| Formula | Space group | Theory | Remark | Mixing energy relative to CdBr₂ and CdCl₂ in the R3̄m structure [meV atom⁻¹] |
|---|---|---|---|---|
| Cd4Br3Cl5 | Pm | HISS | doubtful: it includes the strain energy of another functional's geometry | 2.511 |